{"formula": "CuHfSc2", "sg": "P4/mmm", "xc": "PBEsol", "remark": "without LO-TO splitting", "highest optical phonon frequency at Γ [cm⁻¹]": 202}
{"formula": "Hg5Se4Te4Zn3", "sg": "P3m1", "case": "Cm order with 50% unlike pairs", "xc": "Stillinger-Weber (force field)", "remark": "without LO-TO splitting", "highest optical phonon frequency at Γ [cm⁻¹]": 290}
{"formula": "Ca3GeO5", "sg": "I4/mcm", "xc": "rigid-ion Morse (force field)", "remark": "without LO-TO splitting", "highest optical phonon frequency at Γ [cm⁻¹]": 937}
{"formula": "RhSi2", "sg": "Fm-3m", "xc": "PET-MAD-S 1.6 (machine-learned potential)", "remark": "without LO-TO splitting", "highest optical phonon frequency at Γ [cm⁻¹]": 286}
{"formula": "Fe3CoNi8", "sg": "Cmmm", "xc": "MEAM (force field)", "remark": "without LO-TO splitting", "highest optical phonon frequency at Γ [cm⁻¹]": 305}
{"formula": "Ni4Ta", "sg": "R-3m", "xc": "PET-OMat-S (machine-learned potential)", "remark": "without LO-TO splitting", "highest optical phonon frequency at Γ [cm⁻¹]": 276}
{"formula": "CaInCuS3", "sg": "Cmcm", "xc": "MACE-MPA-0 (machine-learned potential)", "remark": "without LO-TO splitting", "highest optical phonon frequency at Γ [cm⁻¹]": 283}
{"formula": "C8H6O4", "sg": "P-1", "case": "at 4 GPa", "xc": "r2SCAN+D3(BJ)", "remark": "without LO-TO splitting", "highest optical phonon frequency at Γ [cm⁻¹]": 3305}
{"formula": "C4H8N2Se4", "sg": "C2/m", "xc": "r2SCAN+D3(BJ)", "remark": "without LO-TO splitting", "highest optical phonon frequency at Γ [cm⁻¹]": 3222}
{"formula": "NbGaO2", "sg": "R-3m", "xc": "MACE-MPA-0 (machine-learned potential)", "remark": "without LO-TO splitting", "highest optical phonon frequency at Γ [cm⁻¹]": 449}
{"formula": "AlB4P5", "sg": "Imm2", "xc": "MACE-MPA-0 (machine-learned potential)", "remark": "without LO-TO splitting", "highest optical phonon frequency at Γ [cm⁻¹]": 505}
{"formula": "CaO3Zr", "sg": "R-3c", "xc": "PBEsol", "remark": "without LO-TO splitting", "highest optical phonon frequency at Γ [cm⁻¹]": 784}
{"formula": "Au3Ba2GaIn4", "sg": "P-4m2", "xc": "PET-OMat-S (machine-learned potential)", "remark": "without LO-TO splitting", "highest optical phonon frequency at Γ [cm⁻¹]": 152}
{"formula": "Hg3S2Se4Zn3", "sg": "P3m1", "xc": "PET-MAD-S 1.6 (machine-learned potential)", "remark": "without LO-TO splitting", "highest optical phonon frequency at Γ [cm⁻¹]": 303}
{"formula": "Ni5Ti", "sg": "P6_3/mmc", "xc": "MEAM (force field)", "remark": "without LO-TO splitting", "highest optical phonon frequency at Γ [cm⁻¹]": 442}
{"formula": "SeSn2Te3Zn2", "sg": "P3m1", "xc": "SevenNet-0+D3(BJ) (machine-learned potential)", "remark": "without LO-TO splitting", "highest optical phonon frequency at Γ [cm⁻¹]": 186}